compound  case  method  remark  segregation energy ΔE_seg from a bulk Ir substitutional site (negative if bound) [eV]
O segregated at the Σ9 (221)[1-10] symmetric tilt grain boundary in fcc Ir  on the Ir site under the strongest compression, 1 solute/0.89 nm²  r2SCAN meta-GGA  this method missed its lab check; the solute relaxes over 1 Å off that site  -0.21